Calculated properties

low-density amorphous InGaZnO4 (5.53 g/cm³), 9 non-hydroxyl O atoms (those within 4 Å of the defect) at interstitial H (charge -1; as a hydroxyl; nearest metals In at 2.5 Å, In at 2.7 Å, Zn at 2.7 Å, In at 2.7 Å and In at 2.9 Å) by r²SCAN (remark: not checked against measurements; a learned potential made the glass; metals trap two of the electrons, and in HSE06 such forms are almost never as stable as charge +1; includes a lasting rearrangement of the glass; without the cell's charged background, about 0.2 eV higher per unit of positive charge) -> mean initial-state ΔEB(O 1s) relative to the same atoms with no defect -0.35 eV